DFT results

compound & symmetry & functional & remark & alloy formation enthalpy from the Pm parent compounds Ta$_2$WPtSi$_4$ and Ta$_2$WPtGe$_4$ [meV per atom] \\
\hline
Ta$_2$WPtSiGe$_3$ & #6 & revPBE & doubtful: it includes the strain energy of another functional's geometry & 1.213 \\